Computed values

1. CaMgCu in P21/c: MS-PBEl near-Fermi-level density of states (DOS, window half-width ≈ 0.4 eV) 0.542 states/eV per atom
2. MgBi4O8 in P1: GW (G0W0 from r2SCAN) computed electronic gap between occupied and empty levels 1.707 eV
3. K2GeSe3 in P-1, substitutional Cl impurity at the Se site (ClSe) (site 1 of 3), 1 in 18: vdW-DF-C09 M_tot per cell 1 μ_B, largest atomic spin magnetic moment 0.303 μ_B
4. La5PtZn4(110) surface in P4/mmm, 10.4 Å film: HSE03 near-Fermi-level density of states (DOS, window half-width ≈ 0.2 eV) 0.709 states/eV per atom